Calculated properties

| formula | case | theory | remark | desorption energy (E_des) of both product molecules [eV] |
|---|---|---|---|---|
| α-cristobalite SiO₂(101) surface with 2.4 trimethylsiloxy groups/nm² and 2.4 OH/nm² | etch step (*O)Si(CH3)3 + HF(g) + HF(g) → (*O)SiF(CH3)2 + CH4(g) + HF(g) (HF replacing CH3, with a second HF as the proton's relay), simulation cell with a 1.63 nm² cross-section parallel to the surface | rev-vdW-DF2//r²SCAN+rVV10 | not checked against measurements; a better way to the gas may need less | 0.42 |